Simulation summary

DFT (PBE) predicts that the (10-10) surface of Ti4Al2CN (P-3m1) (13.1 Å film) has a mean distance to the nearest neighbour of 2.252 Å, a distance between the film's outermost nuclei of 11.91 Å and a shortest distance between two atoms of 2.019 Å.